crystal & symmetry & system & functional & WF [eV] & expt. \\
\hline
(0001)-oriented Pd$_3$MgCa$_2$ surface & R$\bar{3}$m, No. 166 & - & r²SCAN & 2.9 & - \\
(0001)-oriented C40 vanadium disilicide surface & P6$_4$22, No. 181 & - & PBEsol & 4.2 & VSi2 (P6222): work function 3.2 eV (298 K) \\
TiWO4 & Cmcm & (021) surface & r²SCAN+rVV10 & 5.2 & - \\
(001)-oriented Zn$_2$Au$_2$Cs surface & I4/mmm, No. 139 & - & r²SCAN & 1.6 & - \\
(10$\bar{1}$0)-oriented alpha-zirconium surface & - & - & r²SCAN+D4 & 3.8 & Zr (hcp, P63/mmc): work function 4.1 eV (298.15 K) \\
(10$\bar{1}$2)-oriented Al$_3$Tc$_3$Hf$_2$Sc$_4$ surface & P$\bar{3}$m1, No. 164 & - & r²SCAN & 3.3 & - \\
(210)-oriented PdFe$_3$ surface & Fm$\bar{3}$m, No. 225 & - & r²SCAN & 4.2 & - \\
(12$\bar{3}$8)-oriented Re$_2$TaTi surface & R$\bar{3}$m, No. 166 & - & r²SCAN & 4.1 & - \\
(010)-oriented Pt$_2$LaCa$_7$ surface & C2/m, No. 12 & - & r²SCAN & 2.6 & - \\
(11$\bar{2}$0)-oriented Ta$_{16}$TiZr$_3$N$_{24}$ surface & P312, No. 149 & - & r²SCAN & 3.7 & - \\
Pb3SbTe2 & P-3m1 & (11-23) surface & r²SCAN+rVV10 & 4.4 & - \\
(111)-oriented Au$_7$Rb$_3$ surface & Cmmm, No. 65 & - & r²SCAN & 3.1 & - \\
(103)-oriented PdFe$_2$ surface & Immm, No. 71 & - & r²SCAN & 4.5 & - \\
(10$\bar{1}$4)-oriented MoTi$_2$C$_2$N surface & R$\bar{3}$m, No. 166 & - & r²SCAN & 3.6 & - \\
(10$\bar{1}$0)-oriented TlTi$_2$C MAX phase surface & - & - & r²SCAN & 4.0 & - \\
(22$\bar{4}$3)-oriented hexagonal tantalum disilicide surface & - & - & r²SCAN+rVV10 & 4.5 & TaSi2 (P6222): work function 4.71 eV (298 K) \\